First-principles data

Within rev-vdW-DF2, WMoS<sub>2</sub>Se<sub>2</sub> (space group P-6m2) (-1.5% biaxial strain in the (0001) plane) is found to have an energy relative to the unstrained cell of 6.989 meV/atom and a mean in-plane stress, positive in tension of -3.927 GPa.